Q: What does optB88-vdW give for SiCl₃ (R-3)?
A: The lowest zone-centre optic mode frequency (negative when imaginary) is 38.09 cm-1.